When Hf2Co12P7 [P-6] (spins alternating (0001) planes) is calculated with DFT (LDA) (remark: doubtful: it includes the strain energy of another functional's geometry), the energy relative to the ferromagnetic start is -0.03 meV per Co atom.
We ran DFT-r2SCAN on CoAl [C2/m] (no spin) (remark: doubtful: it includes the strain energy of another functional's geometry) and found that its energy relative to the ferromagnetic start is 70.34 meV per Co atom.
When CoPd [P3m1] (no spin) is calculated with DFT-PBE (remark: doubtful), the energy relative to the ferromagnetic start is 441.0 meV per Co atom.
We ran r2SCAN+rVV10 on Cl₃CoCs [P6₃/mmc] (non-spin-polarized) (remark: doubtful: it includes the strain energy of another functional's geometry) and found that its energy relative to the ferromagnetic start is 1262 meV per Co atom.